First-principles data

Na6Cd2O8 in R3m
functional: r2SCAN+rVV10
density: 4.14 g/cm³
energy above competing phases: 65 meV/atom
cohesive energy: 3.20 eV/atom

PbSr3S in Cmcm
functional: r²SCAN
shear modulus: 19 GPa
Young's modulus: 48 GPa